Computed values

According to GGA-PBEsol, the band of the Si-O stretch of OH bonded to Si (mixed with the motion of the slab's own bonds; the higher in wavenumber of 2 such; one mode per cell) at the reacting site before the step O-HfCl3* + H2O2 → O-HfCl2(OOH)* + HCl (earlier: HfCl4 binds at O-H and loses Cl as HCl) on hydroxylated (101) face of α-cristobalite SiO2 with 4.9 OH nm⁻² present as single silanols (1.6 nm² surface cell) (remark: not checked against measurements) has an absolute IR intensity A per cell (E-field perpendicular to the surface) of 1.5 km/mol.